First-principles data

Compound & Symmetry & Method & Remark & Result \\
\hline
Hg3AsSe4I & P63mc & r2SCAN+rVV10 & - & gap slope with pressure -42.1 meV/GPa; calculated gap slope with log volume 0.98 eV; calculated least direct gap slope with log volume -0.38 eV; hydrostatic bulk modulus 23.4 GPa \\
CaPtSbO$_{6}$ & P$\bar{3}$1c & r2SCAN & metallic, and in good metals electrons carry most of the heat & bulk over shear modulus 2.22; longitudinal sound speed 5.31 km/s; transverse sound speed 2.82 km/s; mean sound speed 3.15 km/s; Debye temperature 397 K; minimum lattice thermal conductivity 1.1 W/(m K) \\